DFT results

* RhPdBi2 (P-3m1): r2SCAN shear modulus G 33.2 GPa, Young's modulus E 90.5 GPa, Poisson's ratio 0.36, crystallographic density D$_x$ 11.9 g/cm^3, bulk modulus B 110 GPa, universal anisotropy index (5G_V/G$_R$ + K$_V$/K$_R$ − 6) 0.46